First-principles data

DFT-HSE06 predicts that tetragonal Ba4PBiO [I4mm] has a calculated electronic band gap of 1.15 eV. DFT-r2SCAN predicts that Ag6BiAsO8 [R3] has an atomic volume of 14.3 Å3/atom. DFT-HSE06 predicts that delafossite CuInO2 [R-3m] (+1.5% shear strain between [1-100] and [11-20]) has a calculated smallest valence-to-conduction band gap at the same k-point of 2.639 eV, a strain energy of 0.547 meV atom⁻¹ and a tangential stress of 0.852 GPa. PBEsol+D3(BJ) predicts that monoclinic Si2C3 [C2/m] (+1% axial strain in the [100] direction) has a hole effective mass (harmonic mean over directions) of 0.425 m_0, a strain energy of 1.300 meV atom⁻¹ and a tension-positive uniaxial stress of 4.183 GPa.